Simulation summary

Na3Mg2P5O16 (No. 13)
functional: r²SCAN
field gradient Vzz (Mg): 0.85 ×10²¹ V/m²
field gradient's asymmetry (Mg): 0.54
quadrupole coupling size (Mg): 4.08 MHz
highest NQR line (Mg): 1.16 MHz

SrMn3O(PO4)3 (P21/m)
functional: r²SCAN+U
field gradient Vzz (Sr): -5.59 ×10²¹ V/m²
field gradient's asymmetry (Sr): 0.44
quadrupole coupling size (Sr): 41.2 MHz
highest NQR line (Sr): 6.76 MHz